Task: estimate the BEEF-vdW result for NbPt (space group P4/mmm).
Answer: bulk modulus 221 GPa

Task: estimate the HSE06 result for LuRu3B (space group Pm-3m).
Answer: bulk modulus 221 GPa